Computed values

AuCd-type PtNb
functional: DFT (r2SCAN)
lowest optical phonon at the zone centre (negative if imaginary): 84.26 cm⁻¹

Ag$_{2}$POF$_{5}$ (Imm2, No. 44)
functional: SevenNet-0 (machine-learned potential)
lowest optical phonon at the zone centre (negative if imaginary): -25.07 cm⁻¹

Ni$_{2}$PdPtSi$_{2}$ (P4mm, No. 99)
functional: DFT-PBEsol
lowest optical phonon at the zone centre (negative if imaginary): 107.1 cm⁻¹
resistivity from phonons at 300 K (in the basal plane): 10.39 μΩ cm
resistivity from phonons at 300 K (along c): 13.23 μΩ cm
electron-phonon coupling constant λ: 0.121
electrons' mean free path at 300 K: 25.50 nm

AlIn$_{2}$Sc$_{2}$N$_{5}$ (R-3m, No. 166)
functional: DFT (r2SCAN)
lowest optical phonon at the zone centre (negative if imaginary): 96.36 cm⁻¹

HgAg$_{2}$Cl$_{3}$I (P1, No. 1)
functional: PET-OMat-S (machine-learned potential)
lowest optical phonon at the zone centre (negative if imaginary): 27.15 cm⁻¹

Cd3HgSTe3 (P3m1)
functional: DFT (LDA)
lowest optical phonon at the zone centre (negative if imaginary): 20.15 cm⁻¹

La4IrZn3 (P4/mmm)
functional: PET-OMat-S (machine-learned potential)
lowest optical phonon at the zone centre (negative if imaginary): 14.13 cm⁻¹

B19 AuTi (Pmma, No. 51), under biaxial strain of +1.5% in the (001) plane
functional: DFT-PBEsol
lowest optical phonon at the zone centre (negative if imaginary): 71.47 cm⁻¹

Cd$_{3}$Mg$_{2}$S$_{5}$ (R3m, No. 160), under 0.5 GPa pressure
functional: DFT (r2SCAN)
lowest optical phonon at the zone centre (negative if imaginary): 31.10 cm⁻¹
mean electronic relative permittivity: 4.707
long-wavelength refractive index (mean over directions): 2.170
birefringence (extraordinary less ordinary index): -0.013

Mn$_{4}$Mg$_{4}$Si$_{3}$Ge (I4mm, No. 107)
functional: PET-OMat-S (machine-learned potential)
remark: not the ground state
lowest optical phonon at the zone centre (negative if imaginary): 115.4 cm⁻¹

CsCl-type CoSi, ε = +1% along [001], all other strain components zero
functional: DFT-PBEsol
lowest optical phonon at the zone centre (negative if imaginary): 273.4 cm⁻¹

V2Co3 (I4/mmm), at 8 GPa
functional: DFT-PBEsol
lowest optical phonon at the zone centre (negative if imaginary): 107.0 cm⁻¹